Within HSE06+BSE, FrGaO₂ (francium gallium oxide) in I-42d (-2.4% biaxial strain in the (001) plane) is found to have a n_BSE(589 nm) of 2.005.
Mg5ZnO6 in P4/mmm (at 6 GPa) was studied in HSE06+BSE, where its n_BSE(589 nm) equals 1.890.
KIO3 in Pmn21 was studied in HSE06+BSE, where its n_BSE(589 nm) equals 2.084. Experiment gives KIO3 (triclinic, P1) a refractive index of 1.828 (single crystal, at 500 nm, middle principal value).
AlB₂N₃ in P3m1 (at 5 GPa) was studied in HSE06+BSE, where its n_BSE(589 nm) equals 2.208.
ordered Mg₀.₅Zn₀.₅BeS₂ in P-42m (+1% biaxial strain in the (001) plane) was studied in G0W0+BSE, where its n_BSE(589 nm) equals 2.329.
ordered Mg₀.₅Zn₀.₅O in P3m1 (+4.5% uniaxial strain along [0001]) was studied in HSE06+BSE, where its n_BSE(589 nm) equals 1.985.
Al₃P₂As in P3m1 (+0.75% uniaxial strain along [1-100]) was studied in HSE06+BSE, where its n_BSE(589 nm) equals 3.218.
MgZnSnO₄ (magnesium zinc tin oxide) in Imma was studied in HSE06+BSE, where its n_BSE(589 nm) equals 1.980.
orthorhombic MgSiN₂ (+2.25% biaxial strain in the (100) plane) was studied in HSE06+BSE, where its n_BSE(589 nm) equals 2.165.
ScInGe₂O₇ in C2 was studied in HSE06+BSE, where its n_BSE(589 nm) equals 2.023.
periclase (MgO) (+3% shear strain between [001] and [110]) was studied in HSE06+BSE, where its n_BSE(589 nm) equals 1.853. In the lab, unstrained MgO (Fm-3m) shows a refractive index of 1.74 (at 589 nm).
Within G0W0+BSE, MgC₂ (magnesium carbide) in P4₂/mnm is found to have a n_BSE(589 nm) of 2.057.